First-principles data

r2SCAN meta-GGA run on NaOsO3 [Pnma, #62] finished: r.m.s. amplitude of vibration of sodium parallel to the a axis at 298 K = 0.103 Å, b-axis RMS displacement of Na at 298 K = 0.103 Å, 298 K rms displacement ⟨u_c²⟩^(1/2) of sodium atoms = 0.096 Å, r.m.s. amplitude of vibration of osmium parallel to the a axis at 298 K = 0.046 Å, b-axis RMS displacement of Os at 298 K = 0.048 Å, 298 K rms displacement ⟨u_c²⟩^(1/2) of osmium atoms = 0.046 Å
r2SCAN meta-GGA run on AgGa5Se4S4 [P-42m, #111] finished: 298 K rms displacement ⟨u_c²⟩^(1/2) of silver atoms = 0.131 Å, u_rms of Ag perpendicular to c at 298 K = 0.170 Å, 298 K rms displacement ⟨u_c²⟩^(1/2) of gallium atoms = 0.109 Å, u_rms of Ga perpendicular to c at 298 K = 0.100 Å, 298 K rms displacement ⟨u_c²⟩^(1/2) of selenium atoms = 0.108 Å, u_rms of Se perpendicular to c at 298 K = 0.113 Å